DFT (r2SCAN) gives Cr1 V3 (space group Fm3̄m, no. 225) a unit-cell edge length a of 5.877 Å.

hybrid DFT (HSE06) predicts that the (11-20) surface of Al2PSb (space group R3m) (10.3 Å film) has an ionization potential of 5.36 eV.

MACE-MPA-0 (machine-learned potential) predicts that the point defect Oᵢ⁰ in C1 Ge3 Si4 (space group P4̄3m, no. 215) (supercell size: 32 atoms, reference: pure elements) (remark: doubtful) has an E_f of -1.49 eV.

vdW-DF-cx predicts that a freestanding sheet of ordered GeSe₀.₅Te₀.₅ (space group P2₁/m, no. 11) (1-layer slab) has a direction-averaged hole mass m_h (harmonic mean) of 0.114 m₀.

DFT (PBEsol) gives the (11-20) surface of Y2ScInN4 (space group R-3m) (8.3 Å film) an ionization potential of 3.11 eV.

DFT (PBEsol) predicts that In (space group Im-3m) has a DOS within ~0.4 eV of E_F of 0.463 states/eV per atom.

DFT-LDA gives a sheet of BiSbTe3 (space group P2/m) (2 layers) a calculated electronic band gap of 0.46 eV.

DFT (PBE) predicts that the (110) surface plane of B2 CoFe (space group Pm3̄m, no. 221) (film thickness 9.9 Å) has a net spin moment of 2.25 μB per atom.

DFT (PBEsol) predicts that Fe1 O6 Pb2 Ta1 (space group P4/mmm, no. 123) (remark: not the ground state) has a net spin moment of 0.38 μB per atom.

DFT (r2SCAN) predicts that the (100) surface of FePtPd2Ni2 (space group C2) (6.5 Å film) has a calculated electronic band gap of 0.00 eV.

DFT (PBEsol) predicts that the (11-20) surface of InAlNSb (space group P3m1) (3.9 Å film) has a surface energy per unit area of 0.25 J m⁻².

DFT (PBE) predicts that Al6 B1 Ga1 N8 (space group Cm, no. 8) has an average bond length from Ga to its 4 closest atoms of 1.950 Å and an average bond length from B to its 4 closest atoms of 1.711 Å.

DFT (PBEsol) predicts that the point defect Bi_S in sulvanite-type Cu₃TaS₄ (1 of 16 replaced) has a unit-cell edge length a of 5.476 Å, an avg. dopant–NN distance (4 neighbors) of 2.709 Å and a relative change in mean atomic volume of 1.593 %.

HSE06@PBE gives a freestanding sheet of Bi1 S3 Sb3 Te3 (space group Cm, no. 8) (layer count 2) (remark: doubtful: the step to a band edge, which was taken from another method's bands, may not hold here) an ionization potential of 4.43 eV.

TPSS gives Al6 Nb1 Ti1 (space group C2/m, no. 12) a DOS within ~0.4 eV of E_F of 0.315 states/eV per atom.

DFT (PBE) gives the (112̄0) surface plane of Cd1 Pb1 Se1 Te1 (space group R3m, no. 160) (film thickness 6.4 Å) (remark: doubtful: it includes the strain energy of another functional's geometry) a surface energy per unit area of 0.17 J m⁻².